Computed values

Calculations on NbCrB₄ in P6/mmm with r2SCAN meta-GGA yield a net magnetic moment μ of 0.0 μB/atom.
With r2SCAN meta-GGA, we obtain for Li2BaSr(PO4)2 in P-3 an average volume per atom of 13 Å3/atom.